Sc3AlN (Pm-3m) (on the lattice of Sc3InN) was studied in DFT-PBEsol, where its Poisson's ratio (Hill average) equals 0.176, its longitudinal speed of sound in a polycrystal equals 8.004 km/s, its transverse speed of sound in a polycrystal equals 5.018 km/s and its elastic Debye temperature equals 636.5 K.
Mn2Ni4AuSi (R-3m) was studied in optB88-vdW, where its magnetic moment equals 1.0 μB/atom.
Sc₂InN₃ (I4/mmm) (uniaxial [110] strain of +1.5%) was studied in DFT (r2SCAN), where its calculated smallest direct gap equals 0.961 eV.
InGaAl₂P₄ (Pm) (uniaxial [010] strain of +1.5%) was studied in HSE06@PBE, where its calculated smallest direct gap equals 2.178 eV.
Fe₂AsBr (P-6m2) (P = 15 GPa) was studied in DFT (r2SCAN), where its magnetic moment equals 0.8 μB/atom.
Within PBE+D3(BJ), WSSe (P-6m2) (biaxial ε_∥ = -1%, (0001) plane) is found to have a volume of 18 Å³/atom.
Within WC, CoCuAl₂ (P4/mmm) (P = 4 GPa) is found to have a density of states within about 0.2 eV of the Fermi level of 0.411 states/eV per atom, a mean Fermi velocity of 5.348 10⁵ m/s, a spin polarisation near the Fermi level of 1.30 % and a largest spin moment on one atom of 0.428 μB.
Within DFT (r2SCAN), CaMgGe₂Si₂ (R3m) is found to have a density of states within about 0.2 eV of the Fermi level of 0.163 states/eV per atom.
Within DFT-PBEsol, zinc-blende FeN (F-43m) (remark: doubtful) is found to have a density of states within about 0.2 eV of the Fermi level of 0.684 states/eV per atom and a mean Fermi velocity of 3.546 10⁵ m/s.
Within DFT-PBEsol, In₂Ga₂SSe₃ (P3m1) is found to have a hole mass (harmonic mean over directions) of 0.351 m_e.
Within DFT-PBE, W₂F₅ (Imma) (remark: doubtful: a missing or small moment may come from starting with too little spin, or none) is found to have a formation energy of -1.3 eV/atom.
Within DFT-PBE, HfSi₂C₃ (P6₃mc) is found to have a volume of 12 Å³/atom.